Calculated properties

Formula; Symmetry; Case; Theory; Result
CdCa2Si; Fm-3m; -; r²SCAN; ΔEf -0.40 eV atom⁻¹
GaAuSe2; P42/m; -; PET-OMAD-S (machine-learned potential); atomic volume 28.8 A^3/atom
ordered W0.25Mo0.75S2; P-6m2; -; DFT-LDA; compression modulus 67 GPa
Cd2Mg2Se3S; P1; -; r²SCAN; "mass per unit volume 4.342 g/cc; mean nearest-neighbor separation 2.537 Å; cell length a 4.054 Å; unit-cell parameter b 6.507 Å; length of lattice vector c 8.119 Å; average distance from S to its 4 nearest neighbors 2.530 Å"
NiCoSi2; P4mm; -; r²SCAN; atomic volume 11.1 A^3/atom
Sc2CaSnO6; R3; -; GGA-PBEsol; total (electronic + ionic) dielectric constant 15.7
Ga2FeSi; P63/mmc; -2.4% biaxial strain in the (0001) plane; PBEsol+DMFT; "max. long-lived d moment (PM state) 0.161 μ_B; largest instantaneous d-shell magnetic moment 1.626 μ_B; ratio of the quasiparticle effective mass to the band mass 1.170"
Rh3CoGa2; P-3m1; -; vdW-DF2; magnetization M 0.43 μB per atom
Ta6AlSn; Pm-3; on the lattice of Ta6AlGe; r²SCAN; density of states N(E) averaged over approximately EF ± 0.2 eV 1.213 states/eV per atom
AlAg2MgBa; I-4m2; -; PET-MAD-S 1.6 (machine-learned potential); "VRH shear modulus G 15.82 GPa; isotropic Young's modulus in the Voigt–Reuss–Hill (VRH) scheme 42.67 GPa; elastic stiffness coefficient c11 66.00 GPa; elastic stiffness coefficient c12 32.65 GPa; elastic stiffness coefficient c13 41.18 GPa; elastic stiffness coefficient c33 60.05 GPa"
BiAlCd2O6; R3; -; r²SCAN; ΔEf -1.63 eV atom⁻¹
rhodium aluminide; P2/m; -; r2SCAN+SOC; calculated bandgap 0.00 eV